Calculated properties

| formula | symmetry | functional | calculated smallest same-k valence-to-conduction gap with SOC [eV] |
|---|---|---|---|
| NaCu2TaS4 | Ama2 | r2SCAN | 2.19 |